Crystal & Symmetry & Case & Theory & Result \\
\hline
TaC & P-62m & on the lattice of TaN & vdW-DF-cx & electronic DOS in a window of about ±0.2 eV centered on the Fermi energy 0.667 states/eV per atom \\
Sr$_{2}$NbTiO$_{6}$ & P4/mmm, #123 & (100) plane strained biaxially by +4.5%, remaining dimensions unchanged & DFT-LDA & electronic DOS in a window of about ±0.2 eV centered on the Fermi energy 0.212 states/eV per atom; elastic strain energy 64.07 meV/atom; mean in-plane normal stress in the tension-positive convention 17.01 GPa \\
Ag$_{3}$Au$_{3}$Sn$_{2}$ & P$\bar{6}$m2, #187 & - & r2SCAN+rVV10 & electronic DOS in a window of about ±0.2 eV centered on the Fermi energy 0.242 states/eV per atom \\
In3Pb2Se2 & R-3m & - & r2SCAN+rVV10 & electronic DOS in a window of about ±0.2 eV centered on the Fermi energy 0.566 states/eV per atom \\